DFT results

O vacancy–N complex near the amorphous Al2O3/bixbyite In2O3(001) interface, 7.3 Å into the bixbyite In2O3 from interface 1; HSE06 hybrid DFT (remark: one site in one model; shallow levels aren't counted; includes a wider rearrangement of the stack); most stable charge state for E_F at the bixbyite In2O3 VBM: 3 e; charge state of lowest formation energy with E_F at the CBM of In2O3 in the bixbyite structure: -1 e